{"formula": "Ag₂FBr", "sg": "Amm2", "xc": "DFT-PBEsol", "remark": "doubtful: the cell's symmetry or starting geometry may have kept it from a lower structure", "mean density of states in a window of roughly ±0.2 eV centred on EF [states/eV per atom]": 0.099}
{"formula": "ordered Si₀.₅Ge₀.₅", "sg": "Pmma", "case": "(100) in-plane biaxial strain of +2.4%", "xc": "DFT (LDA)", "E_strain [meV atom⁻¹]": 13.85, "average in-plane normal stress (+ tensile, − compressive) [GPa]": 4.276}
{"formula": "CdZn2S2Se", "sg": "I-4m2", "case": "+2% uniaxial strain along [100], other dimensions held", "xc": "DFT-PBEsol", "lowest zone-centre optic mode frequency (negative when imaginary) [cm⁻¹]": 61.10}
{"formula": "AlGaO₃", "sg": "R32", "xc": "DFT-PBEsol", "formation enthalpy [eV atom⁻¹]": -2.51}